{"compound": "Fm-3m TiN(100) on P-4m2 CdZnTe2(001) [zincblende (100)], fit 3", "method": "r²SCAN+rVV10 with HSE06 band edges", "remark": "this method failed a lab check: a barrier's change between two metals on one substrate", "Ec − EF at the interface [eV]": 0.380, "EF − Ev at the interface [eV]": 1.15}
{"compound": "cubic TiW (100) [bcc (100)] contact to SiO2 (001) [P4_12_12]", "method": "r²SCAN+rVV10 with HSE06 band edges", "remark": "this method failed a lab check: a barrier's change between two metals on one substrate", "Ec − EF at the interface [eV]": 2.99, "EF − Ev at the interface [eV]": 4.57}
{"compound": "rhombohedral NaRhO2 (10-14) on a tetragonal SnO2 (100) substrate", "method": "r²SCAN+rVV10 with HSE06 band edges", "hole barrier from NaRhO2 into SnO2 [eV]": 1.99, "electron barrier from SnO2 into NaRhO2 [eV]": 2.39}
{"compound": "cubic NdSb (100) on cubic Al (100)", "method": "r²SCAN+rVV10", "work of interfacial separation [J/m^2]": 1.11, "shortest interatomic distance across the interface [Å]": 2.81, "junction contact potential [eV]": -0.381}
{"compound": "tetragonal Sn (100) contact to rhombohedral KPrO2 (0001)", "method": "r²SCAN+rVV10 with HSE06 band edges", "remark": "this method failed a lab check: a barrier's change between two metals on one substrate; 4f levels left out", "Ec − EF at the interface [eV]": 4.29, "EF − Ev at the interface [eV]": 0.738}
{"compound": "rhombohedral PdCoO2 (01-12) contact to tetragonal CaWO4 (112)", "method": "r²SCAN+rVV10 with HSE06 band edges", "remark": "this method failed a lab check: a barrier's change between two metals on one substrate", "Ec − EF at the interface [eV]": 1.86, "EF − Ev at the interface [eV]": 3.72}
{"compound": "hexagonal Mn3Ge", "system": "(10-10) surface", "method": "r2SCAN meta-GGA", "vacuum work function [eV]": 4.21}
{"compound": "Fm-3m SrS(100) on I4/mmm Ba2SnO4(001)", "method": "r²SCAN+rVV10", "work of interfacial separation [J/m^2]": 1.11, "shortest interatomic distance across the interface [Å]": 2.65, "dipole-induced potential shift at the interface [eV]": 1.68}
{"compound": "rhombohedral SrSn2As2 (0001) on orthorhombic CuSe2 (010)", "method": "r²SCAN+rVV10", "work of interfacial separation [J/m^2]": 0.466, "shortest interatomic distance across the interface [Å]": 3.10, "junction contact potential [eV]": -1.38}
{"compound": "monoclinic SrGa4O7 (100) on a monoclinic SrAl4O7 (100) substrate", "method": "r²SCAN+rVV10 with HSE06 band edges", "hole barrier from SrGa4O7 into SrAl4O7 [eV]": -0.0437, "electron barrier from SrAl4O7 into SrGa4O7 [eV]": -1.26}
{"compound": "cubic BeTe (110) on tetragonal Ba4Sb2O (001)", "method": "r²SCAN+rVV10", "work of interfacial separation [J/m^2]": 0.335, "shortest interatomic distance across the interface [Å]": 2.34, "dipole-induced potential shift at the interface [eV]": 1.13}
{"compound": "rhombohedral Th3N4 (0001) on hexagonal MoSe2 (0001)", "method": "r²SCAN+rVV10", "work of interfacial separation [J/m^2]": 0.438, "shortest interatomic distance across the interface [Å]": 3.22, "dipole-induced potential shift at the interface [eV]": -0.0236}